First-principles data

At the SevenNet-l3i5 (machine-learned potential) level, trigonal Mg2 Ni1 O3 in P3̄m1, trigonal shows a bulk modulus B of 163 GPa.
Experimentally, CdTiO3 (Pnma) has a bulk modulus of 212 GPa (perovskite, adiabatic aggregate value). At the r2SCAN meta-GGA level, orthorhombic CdTiO₃ (cadmium titanate) in Pnma, orthorhombic shows a bulk modulus B of 211 GPa.
At the vdW-DF-cx level, cubic Ag3 Li1 in Pm3̄m, cubic shows a bulk modulus B of 84 GPa.
According to PET-MAD-S 1.6 (machine-learned potential), HfAg3 in P4/nmm has a bulk modulus B of 90 GPa.
According to MACE-MPA-0 (machine-learned potential), tetragonal Co2 Pt5 Sn1 in I4/mmm, tetragonal has a bulk modulus B of 209 GPa.
At the SevenNet-0 (machine-learned potential) level, tetragonal Hf1 Si1 V1 in P4/nmm, tetragonal shows a bulk modulus B of 163 GPa.
According to MACE-MPA-0 (machine-learned potential), CaPtO3 in Cmcm has a bulk modulus B of 146 GPa.
According to MACE-MPA-0 (machine-learned potential), Co4PtNiAl2 in Cmmm has a bulk modulus B of 173 GPa.
At the PET-OMat-S+D3(BJ) (machine-learned potential) level, monoclinic I4 Mg1 V1 in P2/m, monoclinic shows a bulk modulus B of 22 GPa.
At the MACE-MPA-0+D3(BJ) (machine-learned potential) level, trigonal La1 Si1 Te3 in P3̄1m, trigonal shows a bulk modulus B of 19 GPa.
At the DFT (PBEsol) level, Cu6SbSn in P-6m2 shows a bulk modulus B of 123 GPa.
At the DFT (PBEsol) level, TiRu2Ni in P4/mmm shows a bulk modulus B of 255 GPa.
At the MACE-MPA-0 (machine-learned potential) level, trigonal C6 Ta3 Ti2 W1 in P3̄m1, trigonal shows a bulk modulus B of 334 GPa.
According to r2SCAN meta-GGA, ZnTaNi2 in P4/mmm has a bulk modulus B of 192 GPa.
According to PET-OMAD-S (machine-learned potential), CsKMgPb in P21/m has a bulk modulus B of 10 GPa.
According to SevenNet-0+D3(BJ) (machine-learned potential), hexagonal Na1 O2 Ta1 in P6₃/mmc, hexagonal has a bulk modulus B of 174 GPa.
At the PET-OMAD-S (machine-learned potential) level, trigonal As8 B1 Ga4 In3 in P3m1, trigonal shows a bulk modulus B of 62 GPa.
At the r2SCAN meta-GGA level, tetragonal Al1 Ru2 Y3 in P4/mmm, tetragonal (in the unit cell of Y₃Ru₂In) shows a bulk modulus B of 77 GPa.
At the SevenNet-0 (machine-learned potential) level, tetragonal Ge1 Hg2 P4 Pb1 in I4̄, tetragonal shows a bulk modulus B of 55 GPa.
According to r2SCAN meta-GGA, cubic Au1 Pd4 Sc1 in F4̄3m, cubic has a bulk modulus B of 158 GPa.
According to PET-OMat-S (machine-learned potential), monoclinic Ag2 Al5 in C2/m, monoclinic has a bulk modulus B of 79 GPa.
According to DFT (PBEsol), tetragonal Ge4 Sc1 Ti1 Zr4 in P4/m, tetragonal has a bulk modulus B of 129 GPa.
According to PET-OMat-S (machine-learned potential), Y2S2Te in P-3m1 has a bulk modulus B of 59 GPa.
According to DFT (PBEsol), tetragonal Cu1 Fe1 Sb1 in P4/nmm, tetragonal has a bulk modulus B of 115 GPa.
According to r2SCAN meta-GGA, LuTaN2 in P63/mmc has a bulk modulus B of 273 GPa.
According to SevenNet-l3i5 (machine-learned potential), orthorhombic As1 Mg2 Sb3 in Cmc2₁, orthorhombic has a bulk modulus B of 35 GPa.
At the DFT (PBEsol) level, tetragonal Bi1 Nb1 Ti1 in P4/nmm, tetragonal shows a bulk modulus B of 132 GPa.
At the HSE06 hybrid DFT level, Cs4Au2PSb in Amm2 shows a bulk modulus B of 15 GPa.
According to PET-OMat-S (machine-learned potential), monoclinic Co3 Ge2 Ni3 Si2 in Cm, monoclinic has a bulk modulus B of 182 GPa.
According to HSE06 hybrid DFT, rhombohedral I1 P1 Sr2 in R3̄m, rhombohedral has a bulk modulus B of 30 GPa.
At the HISS level, monoclinic Hf1 K2 Li2 Se4 in C2/m, monoclinic shows a bulk modulus B of 34 GPa.
At the PET-OMat-S (machine-learned potential) level, monoclinic Pd2 Si4 Zr3 in C2/m, monoclinic shows a bulk modulus B of 150 GPa.